| Formula | Case | Theory | Remark | Bader charge of the molecule [e] | Longest bond length in the molecule [Å] | Largest displacement of an atom of the glass [Å] | Strain energy of the glass [eV] |
|---|---|---|---|---|---|---|---|
| densified form of amorphous SiO₂ | one NH3 molecule, at rest in the lowest-energy site of one cell, centered 2.12 Å from the nearest atom of the pristine glass, shortest contact N–Si 1.92 Å | r2SCAN+rVV10 | the glass is a bond-switching model | 0.04 | 1.022 | 0.39 | 1.27 |